DFT results

| Formula | Space group | Case | Functional | Remark | Volume per atom [A^3/atom] |
|---|---|---|---|---|---|
| PbHgTe2 | Pmn21 | at 1 GPa | PET-OMat-S (machine-learned potential) | - | 33.7 |
| Au6TeO6 | No. 148 | - | r2SCAN | - | 15.4 |
| CoCu | No. 194 | - | PBEsol | - | 10.9 |
| FeF4 | No. 65 | uniaxial [100] strain of +0.75% | rVV10 | not the ground state; doubtful: two programs disagree under rVV10 | 12.6 |
| SnGeO4 | No. 65 | (001) biaxial strain, ε = +3% | rigid-ion Morse (force field) | - | 11.1 |
| HfGeS2 | No. 166 | - | rev-vdW-DF2 | - | 22.2 |
| BaCu2TiS3Se | No. 1 | - | PBEsol | - | 22.5 |
| MgLaNi2P2 | No. 164 | - | HSE06 | - | 15.8 |
| Al2SnSe | No. 122 | (110) biaxial strain, ε = +1% | r2SCAN | - | 27.3 |
| Ti2Zn3Ga | No. 25 | - | MACE-MPA-0 (machine-learned potential) | - | 15.2 |
| Ag2HfSe3 | No. 44 | - | PBEsol | - | 26.4 |
| TiCr3 | No. 71 | - | r2SCAN | - | 12.4 |